DFT results

## P42/nmc-phase HfO₂ whose cation sites are 9.38% Mn and whose O sites are 4.69% vacant, the vacancies compensating the dopant, 0 GPa, Hf₂₉Mn₃O₆₁ quasirandom supercell, single configuration
r2SCAN+rVV10 results
remark: not checked against measurements; the tetragonal cell is distorted, and is tetragonal only on average
shortest pseudocubic lattice parameter: 5.070 Å
intermediate axis length of the pseudocubic unit cell: 5.077 Å
length of the longest pseudocubic cell edge: 5.078 Å

## P42/nmc-phase Hf₀.₅Zr₀.₅O₂ whose cation sites are 6.25% Ca and whose O sites are 3.12% vacant, the vacancies compensating the dopant, film constrained in plane to the (001) net of the polar phase, biaxially strained by -2%, own lowest-energy orientation, alloy modeled by one Hf₁₅Zr₁₅Ca₂O₆₂ SQS
DFT-PBEsol results
remark: not checked against measurements; the tetragonal cell is distorted, and is tetragonal only on average
shortest pseudocubic lattice parameter: 4.939 Å
intermediate axis length of the pseudocubic unit cell: 5.144 Å
length of the longest pseudocubic cell edge: 5.182 Å

## monoclinic (P21/c) ZrO2 with Mg on 3.12% of the cation sites and Mo on 3.12% of the cation sites, stress-free, one quasi-random Zr30MgMoO64 cell
DFT-HSE06 results
remark: not checked against measurements
shortest pseudocubic lattice parameter: 5.141 Å
intermediate axis length of the pseudocubic unit cell: 5.182 Å
length of the longest pseudocubic cell edge: 5.323 Å

## tetragonal (P42/nmc) HfO2 with Ce on 12.5% of the cation sites, stress-free, one quasi-random Hf28Ce4O64 cell
DFT-PBEsol results
remark: the tetragonal cell is distorted, and is tetragonal only on average
shortest pseudocubic lattice parameter: 5.125 Å
intermediate axis length of the pseudocubic unit cell: 5.131 Å
length of the longest pseudocubic cell edge: 5.156 Å

## antipolar Pbca-Hf₀.₅Zr₀.₅O₂ with 6.25% of the host cations replaced by silicon, film constrained in plane to the (001) net of the polar phase, biaxially strained by +2%, own lowest-energy orientation, alloy modeled by one Hf₁₅Zr₁₅Si₂O₆₄ SQS
DFT-r2SCAN results
remark: not checked against measurements
shortest pseudocubic lattice parameter: 4.930 Å
intermediate axis length of the pseudocubic unit cell: 5.135 Å
length of the longest pseudocubic cell edge: 5.426 Å

## monoclinic Hf₀.₅Zr₀.₅O₂, space group P21/c, with Ge on 3.12% and Ti on 3.12% of cation sites, 0 GPa, Hf₁₅Zr₁₅GeTiO₆₄ quasirandom supercell, single configuration
DFT-HSE06 results
remark: not checked against measurements
shortest pseudocubic lattice parameter: 5.121 Å
intermediate axis length of the pseudocubic unit cell: 5.149 Å
length of the longest pseudocubic cell edge: 5.324 Å

## monoclinic ZrO₂ (P21/c) with 6.25% of its metal sites occupied by Sn and 1.56% of its O sites empty, the vacancies being uncompensated, 0 GPa, Zr₃₀Sn₂O₆₃ quasirandom supercell, single configuration
DFT-r2SCAN results
remark: not checked against measurements
shortest pseudocubic lattice parameter: 5.141 Å
intermediate axis length of the pseudocubic unit cell: 5.226 Å
length of the longest pseudocubic cell edge: 5.336 Å

## dual cation-doped m-HfO₂ (P21/c) with La on 6.25% and Al on 6.25% of cation sites and charge-compensating vacancies on 3.12% of O sites, 0 GPa, Hf₂₈La₂Al₂O₆₂ quasirandom supercell, single configuration
DFT-r2SCAN results
remark: not checked against measurements
shortest pseudocubic lattice parameter: 5.116 Å
intermediate axis length of the pseudocubic unit cell: 5.189 Å
length of the longest pseudocubic cell edge: 5.298 Å